Pt2Si (I4/mmm), (301) facet, outer planes as cut: Pt/Si/Pt/Pt at depths of 0.0/0.3/0.6/1.3 Å, axes: 4.0 × 4.0 × 6.0 Å by r2SCAN+rVV10//rev-vdW-DF2 (remark: not checked against measurements) -> workfunction 5.21 eV [lab value: Pt2Si (I4/mmm): work function 5.6 eV]
amorphous oxide with a metal composition of In:Ga:Zn = 2:2:1, O atom (bonded to 3 In and 1 Zn at 2.09 to 2.15 Å), undefected host, quenched structure no. 2 by r2SCAN with semicore states (remark: such values missed their lab check; a learned potential made the glass) -> ¹⁷O quadrupolar coupling constant C_Q -1.89 MHz
α-cristobalite SiO2(101) with 4.9 single silanols per nm², band of the bend of OH bonded to Hf (2 modes per cell) at the reacting site after the step Hf-O-H* + SiH3(NiPr2) → Hf-O-SiH3* + HNiPr2 (earlier: HfCl4 binds at O-H and loses Cl as HCl, then H2O replaces the grafted group's Cl with OH, releasing HCl (three times)), 1.6 nm² cell by rev-vdW-DF2 (remark: not checked against measurements; the product may have lower forms; less sure, as it couples to atoms that were held) -> out-of-plane IR intensity per cell 25 km/mol
4H-SiC(0001) slab with each top Si singly terminated by OH, after one-for-one replacement of OH with Cl to a coverage of 1.0 Cl/nm², 0.98 nm² slab cell by RPBE//r2SCAN+rVV10 (remark: on the hexagonally stacked one of this polytype's two terraces; r2SCAN+rVV10 missed its lab check on level shifts; the starting surface has a lower form) -> E_vac(modified) − E_vac(unmodified), each relative to the potential deep in the slab 0.15 eV